Computed values

At the r²SCAN level, a (105)-oriented Ti₂Cu₃ surface (I4/mmm) shows a work function φ of 4.19 eV.

According to r2SCAN+U, MgMn₅O₈ (I-4m2) has a rigidity modulus of 55 GPa and a Young modulus of 146 GPa.